Computed values

1. As₂Se₃, atomically thin sheet, -0.8% uniaxial strain along a shortest lattice vector: GGA-PBEsol electron affinity (EA) 3.81 eV
2. CuAlI₄, atomically thin sheet: PBE+D3(BJ) electron affinity (EA) 4.25 eV
3. MnNiP2S6, sheet, +1% uniaxial strain along a shortest lattice vector: GGA-PBE electron affinity (EA) 5.14 eV
4. Pb₂SSe, atomically thin sheet, +0.5% biaxial strain in its plane: r²SCAN (remark: doubtful) electron affinity (EA) 2.74 eV
5. WMoSTe3, sheet: GGA-PBEsol (remark: doubtful) electron affinity (EA) 3.46 eV
6. WS₂, atomically thin sheet, +4.5% uniaxial strain along a shortest lattice vector: rSCAN electron affinity (EA) 4.40 eV
7. CdSn₅O₆, atomically thin sheet, on the lattice of MgSn5O6: GGA-PBEsol (remark: doubtful) electron affinity (EA) 3.48 eV
8. SnGeS2, sheet: PBE0@PBE (remark: doubtful) electron affinity (EA) 2.59 eV
9. GeBiSbS₄, atomically thin sheet: rev-vdW-DF2 (remark: doubtful) electron affinity (EA) 6.22 eV
10. SnSSe, atomically thin sheet: GGA-PBE (remark: doubtful) electron affinity (EA) 5.10 eV
11. Sb₂S₃, atomically thin sheet: SCAN electron affinity (EA) 5.21 eV
12. Al₂SeS, atomically thin sheet: GGA-PBEsol (remark: doubtful) electron affinity (EA) 4.08 eV
13. BiInSe₃, atomically thin sheet, +3.6% uniaxial strain in its plane, at right angles to a shortest lattice vector: HSE06@PBE electron affinity (EA) 4.86 eV
14. MgCl2, sheet, on the lattice of MgBr2: HSE06@PBE electron affinity (EA) 2.22 eV
15. As2STe2, sheet, on the lattice of Sb2STe2: GGA-PBE (remark: doubtful) electron affinity (EA) 5.78 eV
16. W₂S₃Se, atomically thin sheet, +1% uniaxial strain in its plane, at right angles to a shortest lattice vector, other dimensions held: HSE (remark: doubtful) electron affinity (EA) 3.36 eV
17. GeSb₂STe₃, atomically thin sheet: GGA-PBEsol (remark: doubtful) electron affinity (EA) 4.28 eV
18. CdZnI₄, atomically thin sheet: rev-vdW-DF2 electron affinity (EA) 4.30 eV
19. InS, atomically thin sheet, -0.5% biaxial strain in its plane: DFT-LDA electron affinity (EA) 3.99 eV
20. Bi₂STe₂, atomically thin sheet: GGA-PBEsol (remark: doubtful) electron affinity (EA) 4.98 eV
21. Ge₂PBr, atomically thin sheet: optB88-vdW (remark: doubtful) electron affinity (EA) 5.49 eV
22. VOBr, atomically thin sheet, -0.75% biaxial strain in its plane: HSE (remark: doubtful: this k-mesh is coarse for a metal) electron affinity (EA) 4.48 eV
23. GaS, atomically thin sheet, +2.4% biaxial strain in its plane: DFT-LDA electron affinity (EA) 3.85 eV
24. HfSe2, sheet: HSE electron affinity (EA) 4.76 eV
25. Ga₂SeS, atomically thin sheet, +2% uniaxial strain along a shortest lattice vector, other dimensions held: GGA-PBE (remark: doubtful) electron affinity (EA) 4.06 eV
26. HfPtSSe₃, atomically thin sheet, +3% biaxial strain in its plane: r²SCAN (remark: doubtful) electron affinity (EA) 4.94 eV
27. Hf₂TiSe₆, atomically thin sheet, -1% uniaxial strain along a shortest lattice vector: r²SCAN electron affinity (EA) 5.33 eV
28. CaPb₃I₈, atomically thin sheet, +3% biaxial strain in its plane: GGA-PBE electron affinity (EA) 3.93 eV
29. BiSbSTe2, sheet: LAK (remark: doubtful) electron affinity (EA) 5.04 eV
30. Hf₃SnS₈, atomically thin sheet: GGA-PBEsol electron affinity (EA) 6.41 eV
31. InGaS2, sheet: GGA-PBEsol (remark: doubtful) electron affinity (EA) 4.15 eV
32. HfSeTe, sheet, +4.8% biaxial strain in its plane: GGA-PBE (remark: doubtful) electron affinity (EA) 4.70 eV